First-principles data

WZnMg2O6 [R3, no. 146], Au at the Mg position (AuMg) (site 2 of 2), 1 out of 8 by PBEsol+SOC → total magnetic moment per cell 0.952 μ_B, maximum local spin moment 0.440 μ_B, maximum magnitude of the site-projected orbital moment 0.198 μ_B